Computed values

formula  space group  case  theory  IP [eV]
Pb3Sn2SeTe4  I4/mmm  (100) surface, 8.9 Å film  GGA-PBEsol  4.43